| formula | symmetry | theory | result |
|---|---|---|---|
| HfTiZr8In2 | C2/m | PET-OMat-S (machine-learned potential) | G_Hill 28.75 GPa; polycrystalline Young's modulus (Hill) 77.65 GPa; largest normal-mode wavenumber at the simulation cell's Brillouin-zone center 180.8 cm-1; formation energy referenced to the Cmmm phases of HfZr₄In and TiZr₄In 1.990 meV per atom; Poisson's ratio (Voigt–Reuss–Hill average) 0.350; polycrystalline longitudinal sound velocity 4.119 km/s |
| InGa₂PSb₂ | Cm | PET-OMAD-S (machine-learned potential) | G_Hill 25.52 GPa; polycrystalline Young's modulus (Hill) 65.87 GPa; Poisson's ratio (Voigt–Reuss–Hill average) 0.291; Vickers hardness (empirical model) 3.853 GPa; polycrystalline longitudinal sound velocity 4.005 km/s; polycrystalline transverse sound velocity 2.175 km/s |
| Cd₄Zn₄Te₃S₅ | Cm | Stillinger-Weber (force field) | G_Hill 33.93 GPa; polycrystalline Young's modulus (Hill) 87.59 GPa; largest normal-mode wavenumber at the simulation cell's Brillouin-zone center 421.7 cm-1; formation energy referenced to the P3m1 phases of CdZnTe₂ and CdZnS₂ 27.62 meV per atom; Poisson's ratio (Voigt–Reuss–Hill average) 0.291; polycrystalline longitudinal sound velocity 4.742 km/s |
| Y₅ZrSb₆ | C2/m | PET-MAD-S 1.6 (machine-learned potential) | G_Hill 35.70 GPa; polycrystalline Young's modulus (Hill) 89.92 GPa; Poisson's ratio (Voigt–Reuss–Hill average) 0.259; polycrystalline longitudinal sound velocity 4.254 km/s; polycrystalline transverse sound velocity 2.425 km/s; Debye temperature (elastic) 261.6 K |
| In₇AlPSb₇ | Pm | PET-OMat-S (machine-learned potential) | G_Hill 16.92 GPa; polycrystalline Young's modulus (Hill) 44.18 GPa; Poisson's ratio (Voigt–Reuss–Hill average) 0.305 |
| Fr₂Li₂ZnHgSe₄ | C222 | PET-MAD-S 1.6 (machine-learned potential) | G_Hill 17.83 GPa; polycrystalline Young's modulus (Hill) 43.36 GPa; largest normal-mode wavenumber at the simulation cell's Brillouin-zone center 330.0 cm-1; formation energy referenced to the I4̄m2 phases of FrLiHgSe₂ and FrLiZnSe₂ -6.978 meV per atom; Poisson's ratio (Voigt–Reuss–Hill average) 0.216; polycrystalline longitudinal sound velocity 2.863 km/s |
| VIr3 | P63/mmc | MACE-MPA-0 (machine-learned potential) | G_Hill 183.7 GPa; polycrystalline Young's modulus (Hill) 468.2 GPa; elastic modulus C11 658.4 GPa; elastic modulus C12 212.8 GPa; elastic modulus C13 206.4 GPa; elastic modulus C33 553.9 GPa |
| K₃H₂F | Immm | SevenNet-l3i5 (machine-learned potential) | G_Hill 13.41 GPa; polycrystalline Young's modulus (Hill) 33.32 GPa; Poisson's ratio (Voigt–Reuss–Hill average) 0.242; polycrystalline longitudinal sound velocity 4.726 km/s; polycrystalline transverse sound velocity 2.757 km/s; Debye temperature (elastic) 326.4 K |